DFT results

r2SCAN predicts that MnNi14As (P4/mmm) has an electronic DOS in a window of about ±0.4 eV centered on the Fermi energy of 1.000 states/eV per atom, a DOS spin polarization near EF of -64.52 % and a max. atomic spin moment ms of 3.635 μB.

rev-vdW-DF2 predicts that a scandium-for-niobium substitution (Sc_{Nb}) in hafnium niobium carbide Hf2NbC3 (P-3m1, trigonal) (1 out of 4) has an electronic DOS in a window of about ±0.4 eV centered on the Fermi energy of 0.201 states/eV per atom.

TM gives a bismuth-for-magnesium substitution (Bi_{Mg}) in AlB2-type magnesium diboride (Bi doping level: 4.17%) an electronic DOS in a window of about ±0.4 eV centered on the Fermi energy of 0.226 states/eV per atom.

MS1 predicts that In substituting for Ge in Ti4C3Ge (P63/mmc) (25% In) has an electronic DOS in a window of about ±0.4 eV centered on the Fermi energy of 0.268 states/eV per atom.

r2SCAN gives a lithium-for-silver substitution (Li_{Ag}) (4-fold site) in intermetallic LaAg2Al2 (Cmme, orthorhombic) (1 out of 12) an electronic DOS in a window of about ±0.4 eV centered on the Fermi energy of 0.563 states/eV per atom.

GAM predicts that the zinc copper aluminum telluride Zn2CuAl2Te6 (P1, triclinic) has an electronic DOS in a window of about ±0.4 eV centered on the Fermi energy of 0.374 states/eV per atom.

PBEsol predicts that intermetallic Ca2Ag (I4/mmm, tetragonal) has an electronic DOS in a window of about ±0.4 eV centered on the Fermi energy of 0.835 states/eV per atom.

vdW-DF-cx predicts that P substituting for Te (4-fold site) in Rh3Te8 (R-3) (1 in 24) has an electronic DOS in a window of about ±0.4 eV centered on the Fermi energy of 0.316 states/eV per atom.

r2SCAN predicts that a neutral indium-on-lanthanum antisite defect (In_{La}) in intermetallic La2NiIn10 (I4/mmm, tetragonal) (26-atom supercell) (remark: doubtful) has an electronic DOS in a window of about ±0.4 eV centered on the Fermi energy of 0.322 states/eV per atom.

r2SCAN predicts that intermetallic Ca2MgCu4 (I4/mcm, tetragonal) has an electronic DOS in a window of about ±0.4 eV centered on the Fermi energy of 0.448 states/eV per atom.

SCAN gives a neutral germanium-site vacancy (V_{Ge}) (site 1 of 6) in tin germanide Sn4Ge3 (P1, triclinic) (28-atom supercell) (remark: doubtful: a label or description may not fit the structure that was computed) an electronic DOS in a window of about ±0.4 eV centered on the Fermi energy of 0.261 states/eV per atom.

PBEsol gives a neutral iridium-on-vanadium antisite defect (Ir_{V}) (site 2 of 5) in intermetallic V14MoIr (P4/mmm, tetragonal) (32-atom supercell) an electronic DOS in a window of about ±0.4 eV centered on the Fermi energy of 1.129 states/eV per atom.

MS1 gives a zinc-for-nickel substitution (Zn_{Ni}) (site 2 of 5) in intermetallic NbMoNi14 (P4/mmm, tetragonal) (1 out of 28) an electronic DOS in a window of about ±0.4 eV centered on the Fermi energy of 0.671 states/eV per atom, a DOS spin polarization near EF of -36.27 %, a total spin magnetic moment of the cell of 6.795 μB and a max. atomic spin moment ms of 1.057 μB.

r2SCAN gives intermetallic NiAl8 (I4/mmm, tetragonal) an electronic DOS in a window of about ±0.4 eV centered on the Fermi energy of 0.411 states/eV per atom.

r2SCAN gives intermetallic Ti3NbMn4 (Pmmm, orthorhombic) an electronic DOS in a window of about ±0.4 eV centered on the Fermi energy of 1.043 states/eV per atom.

WC predicts that the strontium rhodium aluminum silicide SrRhAl4Si2 (P4/mmm, tetragonal) has an electronic DOS in a window of about ±0.4 eV centered on the Fermi energy of 0.242 states/eV per atom.